At the r2SCAN+U level, AgCoF4 (P21/c) shows a hole mass (at 8° from the normal to the bc plane) of 1.6 m_e, a hole mass (along b) of 2.5 m_e and a hole mass (at 8° from c) of 5.7 m_e.
At the r2SCAN shifted to the HSE06 gap level, Na3BiO3 (I-43m) shows an onset of direct absorption at 10 per μm of 4.18 eV, a direct absorption at 589 nm of 0.00 per μm and an efficiency of an ideal solar cell 0.5 μm thick by direct absorption of 0.0 %.